Simulation summary

With r²SCAN+rVV10, we obtain for Sc2ZrC2 (R-3m) (remark: the magnetic order is undecided) a total magnetic moment per atom of 0.05 μ_B/atom.